a-SiO2-coated a-InGaZnO4 (model structure 2), In atom (bonded to 6 O at 2.07 to 2.38 Å; 3.4 Å from the defect's centre; 0.1 Å into the amorphous InGaZnO4 from the interface) at an O vacancy with added H and F (charge +2; 0.9 Å into the amorphous InGaZnO4 from the interface) in a stack
functional: HSE06
remark: one small model of the interface
q_In (IAO, ground state): 1.24 e